Computed values

La5InAl4 (P4/mmm) was studied in r²SCAN, where its volume equals 28 Å3/atom.
rhombohedral Ac6 S12 U1 (R-3) was studied in r2SCAN+rVV10, where its volume equals 30 Å3/atom.
triclinic F2 Fe1 O8 P2 V1 (P-1) was studied in r2SCAN+U, where its volume equals 12 Å3/atom.
Ag2Hf(PO4)2 (P-3) was studied in r²SCAN, where its volume equals 14 Å3/atom.
Within r²SCAN, trigonal Ba1 P2 Pd2 Sr1 (P-3m1) is found to have a volume of 23 Å3/atom.
Within r2SCAN+rVV10, monoclinic Al1 H6 I3 N2 (C2/m) is found to have a volume of 17 Å3/atom.
tetragonal Cu2 F6 Rb3 (I4/mmm) was studied in r²SCAN, where its volume equals 17 Å3/atom.
Within r2SCAN+rVV10, triclinic Br6 Cu1 Rb1 Sc1 (P1) is found to have a volume of 31 Å3/atom.